DFT results

Task: estimate the r2SCAN shifted to the HSE06 gap result for MoPaDyO6 [P4_2nm].
Answer: refractive index in the long-wavelength limit 2.24, optical dielectric constant 5.00, refractive index at 589 nm 2.39, long-wavelength birefringence 0.163, optical anisotropy Δn (589 nm) 0.024 and photon energy at which the direct absorption coefficient reaches 1 μm⁻¹ 1.83 eV

Q: What does DFT (r2SCAN) give for AuAgSe2 [P2_1/c]?
A: The main component V_zz of the EFG tensor at Ag is -16.4 ×10²¹ V/m², the Ag quadrupolar asymmetry parameter η_Q is 0.49, the main component V_zz of the EFG tensor at Se is -22.2 ×10²¹ V/m² and the Se quadrupolar asymmetry parameter η_Q is 0.69.

Task: estimate the DFT (r2SCAN) result for Sn6LaSr [R-3m].
Answer: Drude plasma frequency 4.34 eV, √⟨v_F²⟩ 6.25 ×10⁵ m/s, product of resistivity and mean free path 18.1 ×10⁻¹⁶ Ω m², min. plasma freq. 3.58 eV, maximum Drude plasma frequency 5.56 eV and ρ × λ (best axis) 12.5 ×10⁻¹⁶ Ω m²

Task: estimate the DFT (r2SCAN) result for Pd13Sb2 [P-1].
Answer: average QTAIM charge of Pd -0.11 e and average QTAIM charge of Sb 0.74 e

Task: estimate the DFT (r2SCAN) result for Sc2YSe [Cmcm].
Answer: average Bader volume of Y 21.1 Å³, average Bader volume of Sc 21.4 Å³ and average Bader volume of Se 28.8 Å³

Task: estimate the DFT (r2SCAN) result for Rb2LiAl3H12 [R-3m].
Answer: in-plane (ab) electron effective mass 0.45 m_0 and m_e* along c 0.63 m_0

Task: estimate the r2SCAN+rVV10 result for H [P6_3/mmc].
Answer: H–H nearest-neighbor distance 0.74 Å

Q: What does r2SCAN+rVV10 give for TiTe2 [R-3m]?
A: The Fermi-level DOS projected onto Ti 3d orbitals (per eV per Ti atom) is 0.92, the Fermi-level DOS projected onto Te 5s orbitals (per eV per Te atom) is 0.006 and the Fermi-level DOS projected onto Te 5p orbitals (per eV per Te atom) is 0.12.

Task: estimate the DFT (r2SCAN) result for SnNi2Ca2 [C2/c].
Answer: Fermi-level DOS projected onto Ca 3d orbitals (per eV per Ca atom) 0.36, Fermi-level DOS projected onto Ni 3d orbitals (per eV per Ni atom) 0.79, Fermi-level DOS projected onto Sn 5s orbitals (per eV per Sn atom) 0.031 and Fermi-level DOS projected onto Sn 5p orbitals (per eV per Sn atom) 0.78

Task: estimate the DFT (r2SCAN) result for SnRuY2Si [C2/m].
Answer: real part of the dielectric function at 633 nm 7.3 and imaginary dielectric function ε_2(633 nm) 15

Task: estimate the DFT (r2SCAN) result for ordered Hf0.5Zr0.5Si [Pmn2_1].
Answer: average QTAIM charge of Hf 1.36 e, average QTAIM charge of Zr 1.34 e and average QTAIM charge of Si -1.35 e

Task: estimate the r2SCAN+U+rVV10 result for MnF3·3H2O [P2_1/c].
Answer: VBM offset between the two spin channels 1.71 eV and onset of opposite-spin states above the bottom of the conduction band 1.90 eV

Q: What does hybrid DFT (HSE06) give for Cs3As2 [C2/c]?
A: The theoretical minimum direct energy gap is 0.29 eV.

Q: What does DFT (r2SCAN) give for ZnFe5 [Cmmm]?
A: The formation enthalpy is 0.0 eV/atom.

Task: estimate the DFT (r2SCAN) result for Zn2Ni3Sr2 [C2/m].
Answer: elastic stiffness C46 7.3 GPa

Q: What does DFT (r2SCAN) give for TaCa5N5 [Pbcm]?
A: The volume per atom is 16 Å³/atom.